Calculated properties

Crystal & System & Method & Remark & Result \\
\hline
free-standing (001) slab of monoclinic (P21/c) Hf0.5Zr0.5O2 with 6 cation layers & Hf planes alternating with Zr planes, H2O coverage: 3 per 27 Å² cell on each face & HSE06 on r²SCAN+rVV10 geometries & not checked against measurements; some molecules are loosely bound and turn easily; sensitive to the arrangement of H & absolute value of the vacuum-level discontinuity across the film 1.18 eV; ionization energy shift with respect to the bare film (referenced to the bulk band edge, average of both faces) -1.12 eV \\
free-standing (011) slab of monoclinic (P21/c) HfO2 with 8 cation layers & surface excess of 3 O per 37 Å² on each side, as peroxo species & PBEsol on r²SCAN+rVV10 geometries & not checked against measurements & absolute value of the vacuum-level discontinuity across the film 0.00 eV \\